isolated Mo adatom on Ru(0001) covered with 0.25 ML of I by r2SCAN+rVV10 (remark: the slab's magnetism may be an artefact; the added element's arrangement is assumed) => d_min(adatom–Ru) at the saddle point of the lowest-energy hopping path 2.26 angstrom, adatom height at the transition state of the easiest hop, relative to the clean surface's outermost atom -0.50 angstrom, Bader charge at the saddle point of the lowest-barrier hop 0.54 e, magnitude of the adatom's Hirshfeld magnetic moment (spin only) at the easiest hop's transition state 0.00 μ_B